r2SCAN gives MnCoNiSn in F-43m (on the lattice of MnCoNiAl) a lowest ω_opt(Γ) (< 0 if imaginary) of 256.2 1/cm.
HSE06 predicts that MoP in P-6m2 (+1.5% shear strain between [11-20] and [1-100]) has an average DOS within approximately ±0.2 eV of the Fermi level of 0.290 states/eV per atom, a mean carrier speed at the Fermi energy of 7.829 10⁵ m/s, a strain energy per atom of 1.305 meV/atom and a shear stress σs of 1.990 GPa.
PBEsol gives monoclinic AlGa₂PO₇ in Cm, monoclinic a ΔHf of -2.3 eV per atom.
PBEsol predicts that orthorhombic TaZr₂Ge₆ in C222, orthorhombic (remark: without LO-TO splitting) has a top zone-centre optical mode of 258 1/cm.
PBEsol predicts that tetragonal NiGe in I4₁/amd, tetragonal has a calculated VBM–CBM gap of 0.0 eV.
DD-r²SCANH predicts that tetragonal BaCaTiSe₄ in P4/nbm, tetragonal has a calculated minimum direct band gap of 3.659 eV.
HSE06 gives monoclinic Ba₆Se₃TeS₂ in C2/m, monoclinic (-2% (001) biaxial strain) a calculated minimum direct band gap of 2.589 eV.
PET-MAD-S 1.6 (machine-learned potential) gives rhombohedral Na₄ZnAs₂ in R3̄m, rhombohedral a cell volume per atom of 26 A^3/atom.
vdW-DF-C09 gives rhombohedral Zn₅SSe₃Te in R3m, rhombohedral (in the Sn₅SSe₃Te lattice) a calculated VBM–CBM gap of 0.0 eV.
r2SCAN predicts that MgCdSe2 in P-4m2 (-2.4% biaxial strain in the (001) plane) has a calculated VBM–CBM gap of 2.0 eV.
MACE-MPA-0 (machine-learned potential) gives cubic Fe₃Ge in Fm3̄m, cubic (under uniaxial strain of -2.4% in the [111] direction) a lowest ω_opt(Γ) (< 0 if imaginary) of 194.3 1/cm.
rMS-RPBEl predicts that cubic TiV₂ in Fd3̄m, cubic has an average DOS within approximately ±0.2 eV of the Fermi level of 2.768 states/eV per atom.